First-principles data

As4O2Se3S (P1)
functional: HSE06+D3(BJ)
remark: doubtful: the cell and its end members may not have kept one structure
energy of mixing from As2OS2 and As2OSe2 in the P1 structure: 21.18 meV/atom

As4O2SeS3 (P1)
functional: r2SCAN+D3(BJ)
remark: doubtful: the cell and its end members may not have kept one structure
energy of mixing from As2OS2 and As2OSe2 in the P1 structure: 5.157 meV/atom